[PET-MAD] IrPt(3 1 -3) surface [C2/m, no. 12]: MLIP molecular adsorption energy of H2O (MLIP-relaxed structures) = -0.52 eV
[PET-MAD] Ta10NbPd(1 0 0) surface [P4/mmm, no. 123]: MLIP molecular adsorption energy of H2O (MLIP-relaxed structures) = -0.91 eV
[PET-MAD] Ni3Be2(0 0 1) surface [I4/mmm, no. 139]: MLIP molecular adsorption energy of H2O (MLIP-relaxed structures) = -0.63 eV
[PET-MAD] Mn5Al8(2 3 1) surface [I4/m, no. 87]: MLIP molecular adsorption energy of H2O (MLIP-relaxed structures) = -0.33 eV